{"formula": "Ta3C2", "sg": "R3m", "xc": "DFT (LDA)", "atomic volume [Å^3/atom]": 12.3}
{"formula": "inverse spinel MgGa2O4", "sg": "Imma", "xc": "DFT-PBE", "atomic volume [Å^3/atom]": 10.7}
{"formula": "In2GaSb3", "sg": "P3m1", "xc": "PET-OMat-S+D3(BJ) (machine-learned potential)", "enthalpy of formation [eV per atom]": -0.03}
{"formula": "Hf4CN3", "sg": "Cmmm", "case": "(001) in-plane biaxial strain of +1%", "xc": "rev-vdW-DF2", "density of states N(E) averaged over approximately E_F ± 0.2 eV [states/eV per atom]": 0.271}
{"formula": "Hf2CN", "sg": "P4/mmm", "case": "(100) in-plane biaxial strain of +3%", "xc": "PET-MAD-S 1.6 (machine-learned potential)", "atomic volume [Å^3/atom]": 12.6}
{"formula": "Cs2PbGeI6", "sg": "P4/mmm", "xc": "DFT-PBE", "enthalpy of formation [eV per atom]": -1.04}
{"formula": "TiVO4", "sg": "I-4m2", "case": "external pressure of 8 GPa", "xc": "DFT (LDA)", "density of states N(E) averaged over approximately E_F ± 0.2 eV [states/eV per atom]": 0.479, "electron spin polarization in an energy window around E_F [%]": 77.21, "largest local magnetic moment (spin contribution) [Bohr magnetons]": 0.718}
{"formula": "Ba5Bi3", "sg": "P63/mcm", "case": "+1% uniaxial strain along [1-100]", "xc": "PET-OMat-S (machine-learned potential)", "atomic volume [Å^3/atom]": 46.8}
{"formula": "Li2IrOsO6", "sg": "R-3", "xc": "PET-OMat-S (machine-learned potential)", "remark": "without LO-TO splitting", "highest phonon wavenumber at q = 0 (without LO–TO splitting) [cm-1]": 681}
{"formula": "CaAl2ZrO6", "sg": "P4/mmm", "xc": "DFT-PBEsol", "enthalpy of formation [eV per atom]": -3.06}
{"formula": "galena (PbS)", "xc": "MACE-MPA-0 (machine-learned potential)", "remark": "doubtful: it includes the strain energy of another functional's geometry", "enthalpy of formation [eV per atom]": -0.54, "measured": "formation enthalpy -0.5203 eV/atom (298 K)"}
{"formula": "Sr2HfTiO6", "sg": "P4/mmm", "case": "P4/mmm atomic arrangement with 67% mixed pairs", "xc": "DFT-PBEsol", "total energy with respect to the Fm-3m-ordered phase [meV atom⁻¹]": 10.22}
{"formula": "ScGaN2", "sg": "P4/mmm", "xc": "DFT-PBE", "remark": "without LO-TO splitting", "highest phonon wavenumber at q = 0 (without LO–TO splitting) [cm-1]": 514}
{"formula": "MoW2S3Se3", "case": "sheet", "xc": "DFT-PBEsol", "length of lattice vector a [Å]": 5.555, "average nearest-neighbour interatomic distance [Å]": 2.438, "out-of-plane distance between the outermost atoms [Å]": 3.235}
{"formula": "CsInCl4", "sg": "P42/nmc", "case": "(001) plane strained biaxially by -2.25%, remaining dimensions unchanged", "xc": "PET-OMat-S (machine-learned potential)", "E(ε) − E(0) [meV atom⁻¹]": 1.963, "average in-plane stress (tensile positive) [GPa]": -0.373}
{"formula": "alpha-Sn", "sg": "Fd-3m", "case": "(001) plane strained biaxially by +1.5%, remaining dimensions unchanged", "xc": "PET-OMat-S (machine-learned potential)", "lowest ω_opt(Γ) (< 0 if imaginary) [cm-1]": 170.3}
{"formula": "GaAl4P5", "sg": "I-4", "xc": "DFT-PBE", "length of lattice vector a [Å]": 8.706, "lattice constant c [Å]": 5.506, "density [g/cm3]": 2.647, "average nearest-neighbour interatomic distance [Å]": 2.383}
{"formula": "BaCdPF", "sg": "P4/nmm", "case": "(001) in-plane biaxial strain of +4.5%", "xc": "DFT (LDA)", "remark": "without LO-TO splitting", "highest phonon wavenumber at q = 0 (without LO–TO splitting) [cm-1]": 281}
{"formula": "AuBS2", "sg": "I-42d", "xc": "DFT-r2SCAN", "theoretical band-gap energy [eV]": 1.50}
{"formula": "GeS", "case": "sheet", "xc": "DFT-PBEsol", "theoretical band-gap energy [eV]": 1.29}
{"formula": "Li4PH", "sg": "I41/a", "xc": "PBE+D3(BJ)", "theoretical E_g (direct) [eV]": 1.554}
{"formula": "PdNi3GeSi3", "sg": "Pm", "case": "-1% biaxial strain in the (100) plane", "xc": "DFT-PBEsol", "density of states N(E) averaged over approximately E_F ± 0.2 eV [states/eV per atom]": 0.257, "E(ε) − E(0) [meV atom⁻¹]": 2.236, "average in-plane stress (tensile positive) [GPa]": -2.755}
{"formula": "W3MoSe8", "sg": "P-6m2", "case": "+1.5% axial strain in the [1-100] direction", "xc": "HSE06@PBE", "theoretical band-gap energy [eV]": 1.32}
{"formula": "Cu2AuCl3", "sg": "P-3m1", "xc": "PBE+D3", "atomic volume [Å^3/atom]": 18.1}